Simulation summary

Formula; Symmetry; System; Theory; Theoretical band gap [eV]
Ti₃Ir₂NiAl₃; P-62m, hexagonal; +4.5% biaxial strain in the (0001) plane; WC; 0.0
MgY2Cu; P4mm; -; r2SCAN meta-GGA; 0.0
LiLa₂NbO₆; P2₁/c, monoclinic; +1% biaxial strain in the (001) plane, other dimensions held; HSE06 hybrid DFT; 5.1
NaCuS; P6₃/mmc, hexagonal; -; r2SCANh; 1.5
Cs₂AgRhF₆; Fm-3m, cubic; on the lattice of Cs2KRhF6; HSE06 hybrid DFT; 3.4
TiZrSnS₆; Cm, monoclinic; -0.8% biaxial strain in the (001) plane; TASK; 1.1
ScTa₂Zn₆; P6/mmm, hexagonal; -; HSE06 hybrid DFT; 0.0
CaY₂InS; P4/mmm, tetragonal; on the lattice of CaLa2InS; HSE06 hybrid DFT; 0.0
TiNiCu₂; P4/nmm, tetragonal; -; HSE06 hybrid DFT; 0.0
Pt₃Rh; Pm-3m, cubic; on the lattice of Mn3Rh; rSCAN; 0.0
Cs₆Au₂IBr₃; C2, monoclinic; -; HSE06 hybrid DFT; 3.8
Nb2Ni; P63/mmc; -; vdW-DF-cx+SOC; 0.0